Calculated properties

AM05 gives TiNbN$_{2}$ in P-6m2, hexagonal a theoretical band gap of 0.0 eV.
WC gives HfZrCO in P3m1, trigonal a theoretical band gap of 0.0 eV.